Calculated properties

| crystal | space group | functional | reflectance at 450 nm [%] | reflectance at 550 nm [%] | reflectance at 633 nm [%] | reflectance at 650 nm [%] |
|---|---|---|---|---|---|---|
| Ir5 Nb1 Ti6 | Immm | r2SCAN meta-GGA | 53 | 62 | 62 | 62 |
| La6Pt13Zn4 | Im-3m | r2SCAN meta-GGA | 43 | 48 | 51 | 52 |
| Ag1 Au5 Mg4 | P4/mmm | r2SCAN meta-GGA | 84 | 85 | 85 | 86 |
| rhombohedral CuTi2S4 | - | r2SCAN meta-GGA | 35 | 39 | 39 | 39 |